First-principles data

compound  space group  system  theory  remark  result
zinc-blende aluminum monophosphide  F-43m  Mg atom occupying an Al lattice site, charge -1  r2SCAN  -  diagonal element of the isotropic on-site force-constant matrix of Mg 7.8 eV/Å²
w-indium mononitride  -  H atom occupying a N lattice site, charge +2, no free-carrier scattering, 1e20 defects/cm³, averaged over directions  HSE06 (partly with r2SCAN force constants) + T-matrix and Boltzmann transport  the same calculation in r2SCAN missed its lab check on dopants that give free carriers; rough, as an atom is too loosely held to be harmonic  κL (300 K, defect mass perturbation only) 130 W/mK
beta-trisilicon tetranitride  P63/m  Al atom occupying a Si lattice site  r2SCAN  -  aluminum Bader net charge at a total defect charge of 0 2.53 e; aluminum Bader net charge at a total defect charge of -1 2.53 e
Cl replacing Si at the (113) twin boundary of C54-type TiSi2  -  1.4 solute atoms per nm², with a the shortest axis and c the longest  LAK + Landauer transport  the same calculation in r2SCAN missed its lab check on pure metals' clean boundaries; may not be converged  excess specific resistance relative to the clean boundary 0.39 fΩ m²; resistance–area product (RA) 2.05 fΩ m²; average reflection probability R 55.4 %; Landauer–Büttiker conductance per unit area 0.2698 ×10¹⁵ S/m²